We ran LAK on r2SCAN geometries on an O atom (bonded to 4 In; 3.98 Å from the defect) at an O vacancy with one H 3.7 Å away (charge +1; as H on metal; the missing O was bonded to 3 In and 2 Zn; the metals nearest to the vacant site are Zn at 2.2 Å, In at 2.2 Å, In at 2.3 Å, In at 2.5 Å and Zn at 2.5 Å) in amorphous In-Ga-Zn-O (In:Ga:Zn = 2:1:3) (remark: such values missed their lab check; a learned potential made the glass) and found that its ¹⁷O NMR quadrupolar coupling parameter C_Q is -2.10 MHz.